Calculated properties

- Rb2PtBr2Cl4 (I4/mmm, No. 139): r2SCAN+rVV10 mean atomic volume 28 Å³ per atom
- Mg3RhSn (Cmcm, No. 63): r²SCAN avg. Im ε_inter for λ from 800 to 2500 nm 28
- Cd4Te3Se (R3m): r2SCAN+rVV10 electric field gradient (EFG) Vzz at selenium nuclei -5.15 ×10²¹ V/m², η of the EFG at Se 0.00
- LaNiRhGa (R3m, No. 160): r²SCAN absolute value of eQV_zz/h at the gallium nucleus 45.0 MHz, highest nuclear quadrupole resonance frequency of gallium 22.5 MHz
- CaLa2ScTe4 (P2/m, No. 10): r2SCAN+rVV10 position of the reflectivity dip 560 nm, R at the reflectance dip 12 %
- Sr2CaMg2 (P4/mbm, No. 127): r²SCAN imaginary part of the interband dielectric function at 3 eV 2.0, imaginary part of the interband dielectric function at 5 eV 2.6
- MgTiRhPt (F-43m, No. 216): r²SCAN imaginary part of the interband dielectric function at 0.5 eV 47, imaginary part of the interband dielectric function at 0.75 eV 49, imaginary part of the interband dielectric function at 1 eV 24, imaginary part of the interband dielectric function at 1.25 eV 16, imaginary part of the interband dielectric function at 1.5 eV 17, imaginary part of the interband dielectric function at 2 eV 15
- K2HgSnI4 (C2/m, No. 12): r2SCAN+rVV10 shifted to the HSE06 gap refractive index at 589 nm in a direction 15° from the a axis 2.34, index of refraction for b-polarized light (589 nm) 2.39, n (λ = 589 nm, E at 35° to c) 2.39